Simulation summary

formula & system & theory & remark & result \\
\hline
RhCl(CO)$_2$ + N$_2$H$_4$ → Rh(NH$_2$NH)(CO)$_2$ + HCl (gas-phase protonolysis) & - & CCSD(T)//ωB97X-D3(BJ) & the same calculation in ωB97M-V missed its lab check on transition metals' reaction enthalpies & reaction enthalpy at 298 K -19.2 kJ/mol \\
the gas-phase reaction SiF3(NHiPr) → SiHF3 + HN=CMe2 & - & CCSD(T)//PBE0-D3(BJ) & not checked against measurements & reaction enthalpy at 298 K 153.8 kJ/mol \\
gas-phase reaction MoOCl4 + SiF(OSiH3)3 → Mo(OSi(OSiH3)3)Cl4F & second reactant: a molecular model of a fluoride; surface modeled: silica & ωB97M-V//ωB97X-D3(BJ) & not checked against measurements & reaction enthalpy at 298 K 61.0 kJ/mol; Gibbs energy of reaction at 100 °C and 1 bar 130.2 kJ/mol; Gibbs energy of reaction at 200 °C and 1 bar 149.3 kJ/mol; Gibbs energy of reaction at 300 °C and 1 bar 168.3 kJ/mol; Gibbs energy of reaction at 400 °C and 1 bar 187.2 kJ/mol \\
gas-phase reaction Ir(MeCp)(cod) → Ir(cyclo[CH2CH2CHCHCH2CHCHCH])(MeCp) + H & cod: 1,5-cyclooctadiene & RPBE//PBE0-D3(BJ) & not checked against measurements & reaction enthalpy at 298 K 347.8 kJ/mol \\